{"formula": "parallel bilayer of MgCl2 on H-MoTe2 midway between AbA BcA and AbA CaB stacking", "case": "stacking sequence read from the bottom up, capital letters denote anions, lattice-matched by strain", "xc": "optB86b-vdW", "remark": "not checked against measurements; sensitive to the choice of valence shells", "energy with respect to AbA BcA stacking [meV per unit cell]": 13.08, "vdW gap d_vdW (atomic plane to atomic plane) [Å]": 3.517}
{"formula": "parallel bilayer of PtS2 on H-MoTe2 in AbA CaB stacking", "case": "stacking sequence read from the bottom up, capital letters denote anions, lattice-matched by strain", "xc": "DFT (LDA)", "remark": "not checked against measurements", "energy with respect to AbA BcA stacking [meV per unit cell]": 34.04, "vdW gap d_vdW (atomic plane to atomic plane) [Å]": 3.028, "potential step (top vacuum minus bottom vacuum) [mV]": -258.7, "in-plane rigid-layer mode frequency [cm-1]": 17.9, "ω_LBM (rigid layers) [cm-1]": 28.3}